crystal	symmetry	case	theory	remark	binding energy to the dislocation in charge state +1 (positive = attractive) [eV]
cubic GaAs	F-43m	interstitial Cu at the perfect screw dislocation, Burgers vector 1/2⟨110⟩, line along ⟨110⟩, core structure: glide set, reconstructed with a double period, one defect per 16.0 Å of line	HSE06 on r2SCAN geometries	the same calculation in r2SCAN missed its lab check in Si; the core shifts or is rebuilt, so it depends on the defects' spacing	0.84